RuTiBa₄O₈ (space group Cmmm), -1.5% uniaxial strain along [010], other dimensions held; v2-sregTM; net magnetic moment: 0.14 μB per atom
MnCuRbTe₂ (space group I-4m2), +2.4% uniaxial strain along [001], other dimensions held; HSE12s; net magnetic moment: 1.00 μB per atom